Computed values

Compound & Space group & Case & Theory & Theoretical band gap [eV] & measured \\
\hline
ScSeF & P4/nmm, no. 129 & - & DFT-LDA & 0.47 & - \\
half-Heusler NiMgSb & - & - & DFT-LDA & 0.00 & - \\
BiCdCsCl$_6$ & P312, no. 149 & - & DD-r²SCANH & 6.68 & - \\
NbTaAsP & Pc, no. 7 & +1.5% isotropic strain within the (010) plane & GGA-PBEsol & 0.00 & - \\
Ga$_3$Fe$_2$ & P$\bar{3}$m1, no. 164 & - & PBEsol+SOC & 0.00 & - \\
GaPdO$_2$ & P6$_3$/mmc, no. 194 & - & DFT-LDA & 0.00 & - \\
In$_4$PAsSb$_2$ & P$\bar{4}$2m, no. 111 & - & DFT-LDA & 0.00 & - \\
TaInO$_4$ & Cmmm, no. 65 & applied [010]–[100] shear of +3% & GGA-PBEsol & 2.51 & - \\
ZnGaInO$_4$ & R3m, no. 160 & - & optPBE-vdW & 1.12 & ZnGaInO4 (R-3m): band gap = 3.5 eV (single crystal) \\
ordered MgSe$_{0.5}$Te$_{0.5}$ & I$\bar{4}$2d, no. 122 & - & PBE0 & 3.84 & - \\
Rh3Co & Pm-3m & - & TPSS & 0.00 & - \\
Nb$_3$Te$_4$ & P6$_3$/m, no. 176 & - & HSE & 0.00 & band gap = 0 eV (Nb3Te4 type, a metal, no gap) \\